{"formula": "HfMoB2", "sg": "Amm2", "case": "on the lattice of TaMoB2", "xc": "GGA-PBEsol", "density of states within about 0.2 eV of the Fermi level [states/eV per atom]": 0.153, "mean Fermi velocity [10⁵ m/s]": 4.520, "Drude plasma energy (mean over directions) [eV]": 3.046, "resistivity times mean free path, ρλ (mean over directions) [10⁻¹⁶ Ω m²]": 30.06}
{"formula": "zinc-blende MgSe", "sg": "F-43m", "xc": "DFT-LDA", "calculated band gap [eV]": 2.38, "observed": "band gap 4.05 eV (zinc blende, 300 K)"}
{"formula": "ZnCdHfO₄", "sg": "Amm2", "xc": "r2SCAN meta-GGA", "calculated band gap [eV]": 2.20}
{"formula": "Cs₂LaBiS₄", "sg": "P2/m", "case": "keeping the Rb₂LaBiS₄ lattice", "xc": "r²SCAN0", "calculated smallest direct gap [eV]": 3.751}
{"formula": "VCr₃S₆", "sg": "R3̄", "xc": "MACE-MPA-0 (machine-learned potential)", "remark": "not the ground state", "elastic constant C44 [GPa]": 47.16, "highest zone-centre vibration of the computed cell [cm⁻¹]": 307.0, "Poisson's ratio (Hill average)": 0.214, "longitudinal speed of sound in a polycrystal [km/s]": 5.767, "transverse speed of sound in a polycrystal [km/s]": 3.478, "elastic Debye temperature [K]": 438.9}
{"formula": "BiInSb₂Te₆", "sg": "Imm2", "xc": "SG4", "energy of formation [eV/atom]": -0.09}
{"formula": "K2HgSnTe4", "sg": "I-42m", "case": "on the lattice of Rb2HgSnTe4", "xc": "HSE06@PBE", "calculated smallest direct gap [eV]": 1.440}
{"formula": "LuCuSn", "sg": "P6₃/mmc", "xc": "r²SCAN+SOC", "volume [Å³/atom]": 20.5}